Calculations on BNiO₅Rh (P1̄) with r2SCAN+U yield a resistivity times mean free path along worst axis of 105 ×10⁻¹⁶ Ω m² and a spin polarisation of current of 77 %.

Calculations on BKP₂Rb₂ (C2/c) with HSE06 hybrid DFT yield a computed band gap of 2.4 eV.